Calculated properties

Within HSE06, LiAgIn₂S₄ (lithium silver indium sulfide) (I4̄) (in the unit cell of LiAgGa₂S₄) is found to have a calculated energy gap of 2.66 eV.
Al2MoNi (Cmmm) was studied in HISS, where its calculated energy gap equals 0.00 eV.
Experiment gives ZnS0.5Te0.5 (alloy) a band gap of 2.36 eV. Zn2STe (P3m1) was studied in r2SCAN, where its calculated energy gap equals 0.88 eV.
MgCr₂O₅ (magnesium chromium oxide) (Cmcm) (in the unit cell of MgV₂O₅) was studied in HSE06, where its calculated energy gap equals 0.00 eV.
Within HSEsol, intermetallic ZrPtAl (P6̄2m) is found to have a calculated energy gap of 0.00 eV.
HgBe2SSe2 (P3m1) was studied in HSE06, where its calculated energy gap equals 1.47 eV.
ScGaAl2N4 (Cmmm) (-1.5% uniaxial strain along [100]) was studied in B1WC, where its calculated energy gap equals 3.42 eV.
intermetallic Sc₃Ru₂Ir (P4/mmm) (in the unit cell of Sc₃Ru₂Ni) was studied in r²SCAN+rVV10, where its calculated energy gap equals 0.00 eV.
AlSiP (R3m) (+2.25% equibiaxial strain in (112̄0)) was studied in HSE06, where its calculated energy gap equals 1.56 eV.
KAuO₂ (potassium gold oxide) (Cmcm) was studied in DD-r²SCANH, where its calculated energy gap equals 4.38 eV.
InGa₂AlAs₄ (indium gallium aluminum arsenide) (I4̄2m) was studied in r2SCAN, where its calculated energy gap equals 1.00 eV.
Within PBEsol, Mg₆SeTe₅ (R3) is found to have a calculated energy gap of 2.23 eV.
Within r²SCAN+SOC, Ba₂Zn₂SiGa (P6̄m2) is found to have a calculated energy gap of 0.00 eV.
ZrTi₃C₂S₂ (P3m1) was studied in HSE12s, where its calculated energy gap equals 0.00 eV.
Within GW (G0W0 from r²SCAN), Cs2Cd2SSe2 (C2/m) (-2% biaxial strain in the (100) plane) is found to have a calculated energy gap of 2.69 eV.
Within HSE06, Cu₂GeSTe₂ (Imm2) (+3% uniaxial strain parallel to [001]) is found to have a calculated energy gap of 0.00 eV.